formula; symmetry; functional; remark; highest zone-center phonon [cm-1]; experiment
Sn; Ia-3; GFN1-xTB (tight binding); without LO-TO splitting; 218; Sn (β-Sn, I41/amd): highest zone-centre phonon 132.5 cm⁻¹ (Γ5 mode, neutron scattering)